DFT results

DFT-r2SCAN run on NiCo₃Fe₃(112̄0) [R3m], d_slab = 3.7 Å finished: surface energy = 2.42 J/m2
DFT-PBEsol run on NbWMn4 [P-3m1], (10-10) surface, 8.1 Å film finished: surface energy = 3.41 J/m2
DFT-r2SCAN run on Al₂GaN₃(101̄0) [P31m], d_slab = 9.4 Å finished: surface energy = 2.26 J/m2
DFT-r2SCAN run on SnPb₄S₂Se₃(010) [Cm], d_slab = 4.2 Å finished: surface energy = 0.19 J/m2